Relaxed structures from a DFT study of NH2 adsorbed on Rh(211) precovered with 1.7 acac per nm²

They can include metastable forms and reference structures, such as a clean host or a free molecule. Learned potentials proposed many of the starting structures, and made any amorphous part.

A slab (C15H23NO6Rh120), relaxed in rev-vdW-DF2 with the first 60 atoms held:
165
Lattice="13.4753 0 0 -2.6951 13.2031 0 0 0 25" pbc="T T F"
Rh 6.738 0 6
Rh -0.27 1.32 6
Rh 6.199 2.641 6
Rh -0.808 3.961 6
Rh 5.66 5.281 6
Rh -1.347 6.601 6
Rh 5.121 7.922 6
Rh -1.887 9.242 6
Rh 4.582 10.562 6
Rh -2.426 11.883 6
Rh 2.156 0.44 6.778
Rh 8.624 1.76 6.778
Rh 1.617 3.081 6.778
Rh 8.085 4.401 6.778
Rh 1.078 5.721 6.778
Rh 7.546 7.042 6.778
Rh 0.539 8.362 6.778
Rh 7.007 9.682 6.778
Rh 0 11.002 6.778
Rh 6.468 12.323 6.778
Rh 11.05 0.88 7.556
Rh 4.043 2.2 7.556
Rh 10.511 3.521 7.556
Rh 3.504 4.841 7.556
Rh 9.972 6.161 7.556
Rh 2.965 7.482 7.556
Rh 9.433 8.802 7.556
Rh 2.426 10.122 7.556
Rh 8.894 11.443 7.556
Rh 1.887 12.763 7.556
Rh 0 0 8.334
Rh 6.468 1.32 8.334
Rh -0.539 2.641 8.334
Rh 5.929 3.961 8.334
Rh -1.078 5.281 8.334
Rh 5.39 6.601 8.334
Rh -1.617 7.922 8.334
Rh 4.851 9.242 8.334
Rh -2.156 10.562 8.334
Rh 4.312 11.883 8.334
Rh 8.894 0.44 9.112
Rh 1.887 1.76 9.112
Rh 8.355 3.081 9.112
Rh 1.347 4.401 9.112
Rh 7.816 5.721 9.112
Rh 0.808 7.042 9.112
Rh 7.277 8.362 9.112
Rh 0.27 9.682 9.112
Rh 6.738 11.002 9.112
Rh -0.269 12.323 9.112
Rh 4.312 0.88 9.89
Rh 10.78 2.2 9.89
Rh 3.773 3.521 9.89
Rh 10.241 4.841 9.89
Rh 3.234 6.161 9.89
Rh 9.702 7.482 9.89
Rh 2.695 8.802 9.89
Rh 9.163 10.122 9.89
Rh 2.156 11.443 9.89
Rh 8.624 12.763 9.89
Rh 6.18 2.636 10.644
Rh 12.113 6.597 10.645
Rh 5.101 7.918 10.646
Rh 11.568 9.24 10.647
Rh 4.029 13.197 10.645
Rh 13.187 1.315 10.654
Rh 12.639 3.957 10.655
Rh 5.634 5.278 10.651
Rh 4.557 10.56 10.655
Rh 11.025 11.882 10.657
Rh 2.138 0.439 11.396
Rh 8.613 1.748 11.412
Rh 1.586 3.077 11.404
Rh 8.066 4.393 11.394
Rh 1.05 5.71 11.408
Rh 7.521 7.04 11.393
Rh 0.525 8.364 11.397
Rh 6.978 9.683 11.398
Rh -0.025 10.998 11.398
Rh 6.442 12.325 11.43
Rh 11.05 0.875 12.203
Rh 4.035 2.212 12.206
Rh 10.514 3.533 12.237
Rh 3.506 4.823 12.243
Rh 9.976 6.168 12.181
Rh 2.965 7.479 12.184
Rh 9.429 8.809 12.208
Rh 2.431 10.137 12.238
Rh 8.9 11.433 12.244
Rh 1.892 12.762 12.182
Rh 0.02 0.008 13.038
Rh 6.487 1.332 12.984
Rh -0.541 2.644 13.025
Rh 5.939 3.959 13.007
Rh 12.385 5.285 13.038
Rh 5.398 6.597 13.027
Rh -1.586 7.936 12.997
Rh 4.846 9.238 13.023
Rh -2.148 10.565 13.012
Rh 4.304 11.884 13.021
Rh 1.862 1.764 13.692
Rh 8.348 3.1 13.681
Rh 1.33 4.404 13.705
Rh 7.788 5.723 13.669
Rh 0.767 7.034 13.69
Rh 7.245 8.357 13.686
Rh 0.278 9.686 13.698
Rh 6.714 10.963 13.687
Rh -0.29 12.318 13.681
Rh 8.87 0.451 13.762
Rh 4.317 0.868 14.428
Rh 9.713 7.474 14.435
Rh 10.776 2.202 14.452
Rh 3.771 3.508 14.493
Rh 10.183 4.861 14.501
Rh 3.189 6.169 14.468
Rh 2.667 8.774 14.475
Rh 9.147 10.088 14.485
Rh 2.119 11.439 14.51
Rh 8.567 12.744 14.487
O 8.358 0.199 15.825
N 3.249 7.532 16.003
H 7.007 3.124 16.153
H -0.989 9.386 16.237
H 6.214 0.881 16.319
H -1.952 10.892 16.304
C 5.157 1.173 16.354
O 10.82 1.846 16.423
O 9.806 5.382 16.424
H 11.491 7.277 16.441
H 4.176 7.717 16.398
C 10.466 7.662 16.419
O 2.009 12.042 16.448
C 4.218 0.083 16.51
C 11.339 0.638 16.517
H -0.068 1.213 16.487
C 4.918 2.606 16.48
H 5.916 4.51 16.505
H 7.31 6.313 16.545
C 9.427 6.655 16.498
C 10.344 9.102 16.503
C 6.382 12.622 16.513
C 7.836 12.63 16.515
O 3.744 3.153 16.567
O 9.219 9.748 16.571
C 6.133 3.46 16.738
C -1.854 9.877 16.71
H -0.539 12.737 16.675
H 2.571 7.387 16.755
H 8.295 11.775 17.02
C 12.737 0.572 17.079
H 2.492 1.254 17.083
C 8.064 6.904 17.086
H 7.8 7.968 17.05
H 10.43 12.749 17.09
C 2.866 0.226 17.151
H 6.107 10.625 17.215
H 4.606 11.625 17.206
C 5.687 11.627 17.4
H 6.402 3.378 17.807
H -1.659 9.946 17.796
H 12.722 0.964 18.111
H 8.073 6.563 18.136
H 0.258 13.144 18.215
H 5.882 11.864 18.459

A slab (C15H23NO6Rh120), relaxed in rev-vdW-DF2 with the first 60 atoms held:
165
Lattice="13.4753 0 0 -2.6951 13.2031 0 0 0 25" pbc="T T F"
Rh 6.738 0 6
Rh -0.27 1.32 6
Rh 6.199 2.641 6
Rh -0.808 3.961 6
Rh 5.66 5.281 6
Rh -1.347 6.601 6
Rh 5.121 7.922 6
Rh -1.887 9.242 6
Rh 4.582 10.562 6
Rh -2.426 11.883 6
Rh 2.156 0.44 6.778
Rh 8.624 1.76 6.778
Rh 1.617 3.081 6.778
Rh 8.085 4.401 6.778
Rh 1.078 5.721 6.778
Rh 7.546 7.042 6.778
Rh 0.539 8.362 6.778
Rh 7.007 9.682 6.778
Rh 0 11.002 6.778
Rh 6.468 12.323 6.778
Rh 11.05 0.88 7.556
Rh 4.043 2.2 7.556
Rh 10.511 3.521 7.556
Rh 3.504 4.841 7.556
Rh 9.972 6.161 7.556
Rh 2.965 7.482 7.556
Rh 9.433 8.802 7.556
Rh 2.426 10.122 7.556
Rh 8.894 11.443 7.556
Rh 1.887 12.763 7.556
Rh 0 0 8.334
Rh 6.468 1.32 8.334
Rh -0.539 2.641 8.334
Rh 5.929 3.961 8.334
Rh -1.078 5.281 8.334
Rh 5.39 6.601 8.334
Rh -1.617 7.922 8.334
Rh 4.851 9.242 8.334
Rh -2.156 10.562 8.334
Rh 4.312 11.883 8.334
Rh 8.894 0.44 9.112
Rh 1.887 1.76 9.112
Rh 8.355 3.081 9.112
Rh 1.347 4.401 9.112
Rh 7.816 5.721 9.112
Rh 0.808 7.042 9.112
Rh 7.277 8.362 9.112
Rh 0.27 9.682 9.112
Rh 6.738 11.002 9.112
Rh -0.269 12.323 9.112
Rh 4.312 0.88 9.89
Rh 10.78 2.2 9.89
Rh 3.773 3.521 9.89
Rh 10.241 4.841 9.89
Rh 3.234 6.161 9.89
Rh 9.702 7.482 9.89
Rh 2.695 8.802 9.89
Rh 9.163 10.122 9.89
Rh 2.156 11.443 9.89
Rh 8.624 12.763 9.89
Rh 6.184 2.636 10.636
Rh 12.111 6.595 10.644
Rh 11.57 9.241 10.643
Rh 4.56 10.559 10.648
Rh 4.033 13.198 10.647
Rh 13.186 1.316 10.652
Rh 12.638 3.957 10.653
Rh 5.626 5.288 10.666
Rh 5.096 7.91 10.668
Rh 11.023 11.882 10.655
Rh 2.131 0.437 11.395
Rh 8.616 1.748 11.415
Rh 1.584 3.073 11.403
Rh 8.059 4.393 11.393
Rh 1.048 5.711 11.408
Rh 7.506 7.037 11.41
Rh 0.524 8.361 11.396
Rh 6.981 9.682 11.395
Rh -0.028 11 11.394
Rh 6.44 12.325 11.428
Rh 11.046 0.873 12.203
Rh 4.046 2.19 12.185
Rh 10.517 3.535 12.236
Rh 3.501 4.801 12.211
Rh 9.978 6.168 12.178
Rh 2.958 7.492 12.182
Rh 9.434 8.811 12.204
Rh 2.428 10.161 12.213
Rh 8.893 11.431 12.241
Rh 1.887 12.769 12.175
Rh 0.019 0.007 13.038
Rh 6.49 1.333 12.985
Rh 12.927 2.634 13.011
Rh 5.939 3.952 12.991
Rh -1.078 5.286 13.031
Rh -1.597 7.937 12.98
Rh 4.847 9.249 13.024
Rh -2.144 10.569 13.006
Rh 4.301 11.883 13.027
Rh 5.435 6.603 13.193
Rh 1.862 1.765 13.689
Rh 8.357 3.097 13.691
Rh 1.33 4.394 13.71
Rh 7.833 5.703 13.68
Rh 0.788 7.046 13.704
Rh 7.276 8.387 13.69
Rh 0.262 9.688 13.69
Rh 6.718 10.972 13.691
Rh -0.293 12.321 13.684
Rh 8.875 0.443 13.767
Rh 4.333 0.88 14.435
Rh 10.786 2.206 14.449
Rh 3.116 6.155 14.432
Rh 9.727 7.477 14.436
Rh 2.62 8.799 14.412
Rh 3.726 3.474 14.476
Rh 10.207 4.862 14.507
Rh 9.174 10.095 14.489
Rh 2.102 11.444 14.508
Rh 8.601 12.748 14.478
N 4.975 6.489 15.195
H 5.366 5.692 15.71
H 5.128 7.361 15.711
O 8.475 0.193 15.863
H 7.434 3.267 16.037
H 6.394 0.562 16.205
H -0.97 9.52 16.192
C 5.425 1.07 16.256
H -1.975 10.994 16.346
H -0.05 1.457 16.433
O 10.8 1.925 16.437
O 4.584 3.34 16.389
O 9.956 5.415 16.438
H 11.582 7.367 16.38
C 10.544 7.719 16.386
O 1.863 12.061 16.431
C 6.548 12.547 16.426
C 4.3 0.164 16.492
C 11.395 0.758 16.542
C 5.526 2.484 16.544
C 9.541 6.68 16.506
C 10.38 9.156 16.488
H 5.025 11.03 16.491
O 9.233 9.762 16.578
C 7.981 12.704 16.553
H 7.465 6.201 16.698
C -1.841 9.964 16.703
H 2.201 0.016 16.869
C 6.864 3.005 16.963
H 7.854 7.928 17.042
H 8.498 11.869 17.034
C 12.815 0.782 17.051
C 8.195 6.89 17.147
C 5.903 11.348 17.071
H 10.57 12.984 17.053
H 2.887 1.631 17.235
H 6.615 10.52 17.191
C 3.073 0.55 17.271
H 7.469 2.263 17.499
H 6.754 3.928 17.547
H -1.621 9.988 17.786
H 12.811 1.179 18.081
H 5.551 11.647 18.075
H 8.277 6.645 18.221
H 3.208 0.239 18.322

A slab (C15H23NO6Rh120), relaxed in rev-vdW-DF2 with the first 60 atoms held:
165
Lattice="13.4753 0 0 -2.6951 13.2031 0 0 0 25" pbc="T T F"
Rh 6.738 0 6
Rh -0.27 1.32 6
Rh 6.199 2.641 6
Rh -0.808 3.961 6
Rh 5.66 5.281 6
Rh -1.347 6.601 6
Rh 5.121 7.922 6
Rh -1.887 9.242 6
Rh 4.582 10.562 6
Rh -2.426 11.883 6
Rh 2.156 0.44 6.778
Rh 8.624 1.76 6.778
Rh 1.617 3.081 6.778
Rh 8.085 4.401 6.778
Rh 1.078 5.721 6.778
Rh 7.546 7.042 6.778
Rh 0.539 8.362 6.778
Rh 7.007 9.682 6.778
Rh 0 11.002 6.778
Rh 6.468 12.323 6.778
Rh 11.05 0.88 7.556
Rh 4.043 2.2 7.556
Rh 10.511 3.521 7.556
Rh 3.504 4.841 7.556
Rh 9.972 6.161 7.556
Rh 2.965 7.482 7.556
Rh 9.433 8.802 7.556
Rh 2.426 10.122 7.556
Rh 8.894 11.443 7.556
Rh 1.887 12.763 7.556
Rh 0 0 8.334
Rh 6.468 1.32 8.334
Rh -0.539 2.641 8.334
Rh 5.929 3.961 8.334
Rh -1.078 5.281 8.334
Rh 5.39 6.601 8.334
Rh -1.617 7.922 8.334
Rh 4.851 9.242 8.334
Rh -2.156 10.562 8.334
Rh 4.312 11.883 8.334
Rh 8.894 0.44 9.112
Rh 1.887 1.76 9.112
Rh 8.355 3.081 9.112
Rh 1.347 4.401 9.112
Rh 7.816 5.721 9.112
Rh 0.808 7.042 9.112
Rh 7.277 8.362 9.112
Rh 0.27 9.682 9.112
Rh 6.738 11.002 9.112
Rh -0.269 12.323 9.112
Rh 4.312 0.88 9.89
Rh 10.78 2.2 9.89
Rh 3.773 3.521 9.89
Rh 10.241 4.841 9.89
Rh 3.234 6.161 9.89
Rh 9.702 7.482 9.89
Rh 2.695 8.802 9.89
Rh 9.163 10.122 9.89
Rh 2.156 11.443 9.89
Rh 8.624 12.763 9.89
Rh 6.72 0 10.644
Rh 13.187 1.321 10.649
Rh 5.639 5.282 10.65
Rh 11.57 9.239 10.646
Rh 4.561 10.557 10.646
Rh 6.172 2.636 10.654
Rh 12.647 3.958 10.658
Rh 12.104 6.595 10.652
Rh 5.101 7.917 10.655
Rh 11.024 11.879 10.653
Rh 2.129 0.442 11.401
Rh 8.597 1.757 11.402
Rh 1.599 3.09 11.419
Rh 8.057 4.395 11.402
Rh 1.059 5.712 11.42
Rh 7.528 7.034 11.395
Rh 0.513 8.351 11.396
Rh 6.985 9.681 11.399
Rh -0.025 10.996 11.393
Rh 6.453 12.318 11.389
Rh 11.055 0.878 12.189
Rh 4.046 2.195 12.235
Rh 10.515 3.53 12.219
Rh 3.501 4.849 12.2
Rh 9.983 6.142 12.243
Rh 2.965 7.502 12.239
Rh 9.436 8.798 12.181
Rh 2.423 10.119 12.207
Rh 8.904 11.455 12.231
Rh 1.889 12.761 12.181
Rh -0.003 0.008 13.026
Rh 6.46 1.316 13.034
Rh -0.523 2.638 13.013
Rh 5.921 3.972 13.018
Rh -1.062 5.285 13.014
Rh 5.41 6.607 13.03
Rh 11.855 7.926 13.02
Rh 4.868 9.25 13.015
Rh -2.147 10.571 13.026
Rh 4.336 11.886 12.991
Rh 8.86 0.421 13.678
Rh 1.889 1.748 13.689
Rh 8.297 3.083 13.681
Rh 7.805 5.724 13.699
Rh 0.78 7.079 13.684
Rh 7.24 8.353 13.687
Rh 0.24 9.68 13.685
Rh 6.746 11.005 13.695
Rh -0.298 12.316 13.674
Rh 1.34 4.402 13.77
Rh 10.706 2.155 14.444
Rh 2.157 11.461 14.435
Rh 4.27 0.848 14.496
Rh 3.77 3.524 14.451
Rh 10.207 4.837 14.494
Rh 3.21 6.176 14.473
Rh 9.666 7.483 14.477
Rh 2.675 8.838 14.485
Rh 9.136 10.092 14.468
Rh 8.569 12.753 14.493
O 0.805 4.579 15.819
N 9.741 8.86 15.995
H 5.444 10.732 16.24
H 0.108 1.814 16.252
H 5.899 5.46 16.335
H 5.13 8.975 16.335
O 11.535 0.148 16.398
O 4.192 0.256 16.429
C 11.476 1.478 16.441
O 3.727 3.877 16.424
H 10.673 9.057 16.375
C 2.93 11.573 16.415
H 3.741 12.309 16.433
C 10.158 2.087 16.518
O 10.618 4.477 16.543
C 3.775 5.191 16.504
C 1.219 5.553 16.51
C 2.592 6.03 16.531
C 3.353 10.191 16.5
C 1.596 12.133 16.497
O 2.547 9.173 16.574
H -0.516 11.758 16.589
H 9.336 1.383 16.686
C 9.805 3.484 16.682
C 4.828 9.957 16.722
H 7.659 3.095 16.758
H 12.658 3.255 16.775
H 9.073 8.735 16.759
C 12.737 2.168 16.86
H 8.141 4.813 16.97
C 5.079 5.767 17.003
H 2.726 6.995 17.028
H 0.51 10.326 16.98
H -0.8 5.953 17.134
H 5.052 6.862 17.056
C 0.409 11.414 17.078
C 8.411 3.773 17.189
H 0.337 7.355 17.25
C 0.222 6.266 17.381
H 5.024 9.988 17.81
H 12.943 1.894 17.911
H 5.283 5.357 18.007
H 0.339 11.675 18.15
H 8.405 3.627 18.284
H 0.433 6.048 18.442
